DFT results

Within r2SCAN, a Sc-on-Nb substitution (Sc(Nb)) in Zr3NbCu2 [P4/mmm, #123] (1 out of 4) is found to have a lattice parameter along the a axis of 3.211 Å, a c-axis length of 10.81 Å, an avg. dopant–NN distance (14 neighbors) of 3.180 Å and a change in cell volume per atom of 1.131 %. Ga substituting for Ni (next to 8 Al, 5 Ni and 1 Ru) in RuCo2Ni3Al6 [Pmm2] (1 in 6) was studied in r2SCAN, where its lattice parameter along the a axis equals 2.958 Å, its b-axis lattice constant equals 5.796 Å, its c-axis length equals 8.543 Å, its avg. dopant–NN distance (14 neighbors) equals 2.728 Å and its change in cell volume per atom equals 2.213 %. A Sn-on-Ga substitution (Sn(Ga)) (site 1 of 5) in InGa5P2As4 [Pmm2, #25] (1 out of 10) was studied in r2SCAN, where its lattice parameter along the a axis equals 4.076 Å, its b-axis lattice constant equals 4.050 Å, its c-axis length equals 17.04 Å, its avg. dopant–NN distance (4 neighbors) equals 2.562 Å and its change in cell volume per atom equals 2.999 %. Within r2SCAN, an In-on-Ag substitution (In(Ag)) (site 3 of 3) in CaAg6Al6 [C2/m, #12] (1 out of 12) is found to have a lattice parameter along the a axis of 10.86 Å, a b-axis lattice constant of 9.170 Å, a c-axis length of 5.374 Å, an avg. dopant–NN distance (12 neighbors) of 3.002 Å and a change in cell volume per atom of 1.810 %. A Cd-on-Cu substitution (Cd(Cu)) (6-fold site) in LaCu7O12 [Im-3, #204] (1 out of 14) was studied in r2SCAN, where its lattice parameter along the a axis equals 7.368 Å, its avg. dopant–NN distance (6 neighbors) equals 2.167 Å and its change in cell volume per atom equals 3.272 %. A B-on-C substitution (B(C)) (site 7 of 7) in Hf2Ta4NbC7 [I4mm, #107] (dopant: B, 14.3%) was studied in r2SCAN, where its lattice parameter along the a axis equals 3.201 Å, its c-axis length equals 31.73 Å, its avg. dopant–NN distance (6 neighbors) equals 2.268 Å and its change in cell volume per atom equals 1.216 %. Within r2SCAN, hexagonal perovskite Ba3LaRu2O9 is found to have a lattice parameter along the a axis of 5.955 Å and a c-axis length of 14.94 Å. In experiments on Ba3LaRu2O9 (P63/mmc), a = 5.958, c = 15.006 Å (6H perovskite). Within r2SCAN, Co substituting for Cu (site 1 of 2) in YBCO-124 (Ba2YCu4O8) (12.5% Co) is found to have a lattice parameter along the a axis of 3.852 Å, a b-axis lattice constant of 27.29 Å, a c-axis length of 3.856 Å, an avg. dopant–NN distance (4 neighbors) of 1.833 Å and a change in cell volume per atom of 0.777 %.